DFT results

DD-PBE0 on HSE06 geometries predicts that cobalt at the zinc position in wurtzite zinc oxide (charge +1, spin 2, about Cs symmetry, nucleus: Zn with 4 O at 1.96 to 2.03 Å, 3.23 Å from the atom with the most spin, mean of 2 alike) (remark: the isotropic part lacks core polarization) has an isotropic ⁶⁷Zn hyperfine coupling a of -0.36 MHz and an axial ⁶⁷Zn hyperfine coupling b (A∥ = a + 2b) of 0.21 MHz.